Computed values

| crystal | case | theory | remark | energy difference between the reversed and initial states at fixed dopant positions [meV per formula unit] | switched charge density along c divided by two (P_s) [μC cm⁻²] |
|---|---|---|---|---|---|
| polar orthorhombic (Pca21) HfO2 with Ta on 3.12% of the cation sites and N on 1.56% of the anion sites | σ = 0, one Hf31TaO63N SQS supercell, coherent polarization reversal with polar/spacer layer exchange | GGA-PBEsol | not checked against measurements | 5.4 | 54.9 |
| polar orthorhombic (Pca21) Hf0.5Zr0.5O2 with Nb on 12.5% of the cation sites and N on 6.25% of the anion sites | σ = 0, one Hf14Zr14Nb4O60N4 SQS supercell, coherent polarization reversal with polar/spacer layer exchange | LDA | not checked against measurements | 35.0 | 60.0 |